Crystal; Case; Theory; Result
gas-phase reaction In(hfac)3 → In(hfac)2 + hfac; hfac: hexafluoroacetylacetonato; PBE0-D3(BJ); "In-L bond length in the reactant (L = leaving ligand, bound through O) 2.141 Å; cumulative Wiberg-Mayer bond order of the leaving ligand to the remaining fragment 0.79; Bader charge of the leaving ligand in the reactant -0.71 e; non-ZPE-corrected dissociation energy to fragments in their unrelaxed geometries 433 kJ mol⁻¹"
gas-phase reaction InCl2(OH) → InCl2 + OH; -; PBE0-D3(BJ); "In-L bond length in the reactant (L = leaving ligand, bound through O) 1.962 Å; cumulative Wiberg-Mayer bond order of the leaving ligand to the remaining fragment 0.82; relaxed bond force constant k_relaxed for the bond that dissociates 325 N/m; Bader charge of the leaving ligand in the reactant -0.59 e; non-ZPE-corrected dissociation energy to fragments in their unrelaxed geometries 339 kJ mol⁻¹"
gas-phase reaction InMe2(OAc) → InMe2 + OAc; -; PBE0-D3(BJ); "In-L bond length in the reactant (L = leaving ligand, bound through O) 2.242 Å; cumulative Wiberg-Mayer bond order of the leaving ligand to the remaining fragment 0.69; Bader charge of the leaving ligand in the reactant -0.73 e; non-ZPE-corrected dissociation energy to fragments in their unrelaxed geometries 467 kJ mol⁻¹"
gas-phase reaction InCl2(hfac) → InCl2 + hfac; hfac: hexafluoroacetylacetonato; PBE0-D3(BJ); "In-L bond length in the reactant (L = leaving ligand, bound through O) 2.125 Å; cumulative Wiberg-Mayer bond order of the leaving ligand to the remaining fragment 0.82; Bader charge of the leaving ligand in the reactant -0.68 e; non-ZPE-corrected dissociation energy to fragments in their unrelaxed geometries 404 kJ mol⁻¹"
the gas-phase reaction InF(OH)2 → InF(OH) + OH; -; PBE0-D3(BJ); "In-L bond length in the reactant (L = leaving ligand, bound through O) 1.958 Å; cumulative Wiberg-Mayer bond order of the leaving ligand to the remaining fragment 0.85; relaxed bond force constant k_relaxed for the bond that dissociates 329 N/m; Bader charge of the leaving ligand in the reactant -0.58 e; non-ZPE-corrected dissociation energy to fragments in their unrelaxed geometries 343 kJ mol⁻¹"
the gas-phase reaction In(dmae) → In + dmae; dmae: 2-dimethylaminoethoxo; PBE0-D3(BJ); "In-L bond length in the reactant (L = leaving ligand, bound through O) 2.074 Å; In-L bond length in the reactant (L = leaving ligand, bound through N) 2.593 Å; cumulative Wiberg-Mayer bond order of the leaving ligand to the remaining fragment 0.99; Bader charge of the leaving ligand in the reactant -0.67 e; non-ZPE-corrected dissociation energy to fragments in their unrelaxed geometries 401 kJ mol⁻¹"
gas-phase reaction InMe2(OH) → InMe2 + OH; -; PBE0-D3(BJ); "In-L bond length in the reactant (L = leaving ligand, bound through O) 2.010 Å; cumulative Wiberg-Mayer bond order of the leaving ligand to the remaining fragment 0.78; relaxed bond force constant k_relaxed for the bond that dissociates 268 N/m; Bader charge of the leaving ligand in the reactant -0.68 e; non-ZPE-corrected dissociation energy to fragments in their unrelaxed geometries 400 kJ mol⁻¹"
the gas-phase reaction InCl2(OMe) → InCl2 + OMe; -; PBE0-D3(BJ); "In-L bond length in the reactant (L = leaving ligand, bound through O) 1.957 Å; cumulative Wiberg-Mayer bond order of the leaving ligand to the remaining fragment 0.80; relaxed bond force constant k_relaxed for the bond that dissociates 317 N/m; Bader charge of the leaving ligand in the reactant -0.58 e; non-ZPE-corrected dissociation energy to fragments in their unrelaxed geometries 280 kJ mol⁻¹"